[DFT-r2SCAN] tetragonal BaHg2Sn2(112) surface in P4/nmm: E_surf = 0.47 J/m2
[r2SCAN+rVV10] SrAg2SnSe4 in I222: average volume per atom = 26.5 Å³ per atom
[DFT-r2SCAN] cubic PoO2 (polonium(IV) oxide) in Fm-3m (remark: without LO-TO splitting): highest-frequency Γ mode without LO–TO splitting = 465 1/cm
[r2SCAN+rVV10] monoclinic CdZn2Se3 in Cc: lattice contribution to the thermal conductivity at 300 K, maximized over direction (Boltzmann equation, r2SCAN functional) = 6.24 W/(m·K)
[Boltzmann equation in r2SCAN, with Te's mass set to 32.1] ZnBe3Te4 in R3m, temperature: 300, mass of: Te, mass: 32.1: Tr(κph)/3 at T = 300 K from the phonon Boltzmann equation at the r2SCAN level, with one atomic species assigned a different mass = 22.74 W/(m·K), largest principal value of the r2SCAN BTE lattice thermal conductivity tensor at 300 K with the mass of one element artificially altered = 28.65 W/(m·K), lowest directional κL at 300 K (r2SCAN, phonon BTE, mass of one element altered) = 10.92 W/(m·K), r2SCAN-BTE phonon thermal conductivity anisotropy factor (highest/lowest direction) at 300 K after changing the atomic mass of one element = 2.62, mean phonon thermal conductivity of the isotopically pure crystal at 300 K from the Boltzmann transport equation in r2SCAN, with the mass of one element altered = 24.30 W/(m·K), mean phonon Γ/ω at 300 K (r2SCAN BTE, atomic mass of one species altered) = 0.61 %
[phonons alone in PBEsol, at 300 K] Nb2C in Pnma: electron mean free path λ (300 K) = 10.1 nm
[AMSET without the carriers' screening of phonons (r2SCAN's bands fitted to HSE06's, with spin-orbit coupling)] BiSc3S6 in P21/m: hole mobility at 900 K (AMSET) = 2 cm2/V·s, AMSET power factor S²σ at optimal hole doping at 900 K = 3.4 μW/(cm K²), AMSET-predicted Seebeck coefficient α at nh = 10¹⁹ cm⁻³ and T = 900 K = 470 uV/K, peak p-type ZT at 900 K with an assumed lattice thermal conductivity = 0.26, μh (AMSET, 900 K, second-best axis) = 2 cm2/V·s, polar optical phonon scattering rate of holes in the pure crystal at 900 K = 573.0 per ps
[perturbation theory (r2SCAN)] orthorhombic Y2BeO4 in Pnma: ε∞ (AMSET input) = 3.5
[Boltzmann equation in r2SCAN] rhombohedral InAlO2 in R-3m (remark: without scattering by electrons; metallic, and in good metals electrons carry most of the heat; the lattice part leaves out scattering by electrons, so may be too high): κL anisotropy (max/min) at 300 K from the r²SCAN phonon BTE = 1.71, smallest principal value of the lattice thermal conductivity tensor at 300 K from the Boltzmann transport equation with r²SCAN = 24.84 W/(m·K), r²SCAN-calculated mean κph at 300 K = 36.6 W/(m·K)
[DFT-r2SCAN] hexagonal LiCaSn in P-6m2: formation energy from the elements = -0.64 eV/atom
[DFT-PBEsol] orthorhombic TiNbO4 in Cmmm, wavelength: 633, thickness: 10: variation of reflectance R with polarisation at 633 nm = 9 points, mean absorption cross section per unit volume of a small sphere in water at wavelengths from 400 to 700 nm = 1.3 μm² per μm³, mean absorption cross section per unit volume of a small sphere in water at wavelengths from 700 to 1350 nm = 24.8 μm² per μm³, mean interband contribution to Im ε between 800 and 2500 nm = 2.1
[r2SCAN+rVV10] cubic Mg3CdTe4 in P-43m: formation energy from the elements = -0.90 eV/atom